DFT results

formula	symmetry	theory	D_calc [g/cm3]	formation energy with respect to competing phases [meV per atom]	atomisation energy per atom [eV/atom]	D(E_F) [per eV per atom]
MgIrZn2	I4/mmm	DFT (r2SCAN)	10.09	30	3.28	0.34